Calculations on NaIn2AlCl6 (P-3m1) with r2SCAN+rVV10 shifted to the HSE06 gap yield a refractive index in the long-wavelength limit of 1.89, an electronic part of the relative permittivity (εel) of 3.58, a RI at 589 nm of 1.95, a long-wavelength birefringence of 0.051, an optical anisotropy Δn (589 nm) of 0.063 and a Vd of 21.